First-principles data

Compound, System, Theory, Shortest bond from adsorbate C to surface Mo [Å], Shortest bond from adsorbate O to surface Mo [Å], Largest change in carbon-oxygen bond length on adsorption [Å], Largest change in cobalt-carbon bond length on adsorption [Å], Largest change in carbon-carbon bond length on adsorption [Å]
"CoCp(CO)2 adsorbed on Mo(110), with half a layer of O in threefold hollows (2×1)", "coverage 0.89 per nm², intact", r2SCAN+rVV10, 2.17, 2.15, 0.162, 0.106, 0.018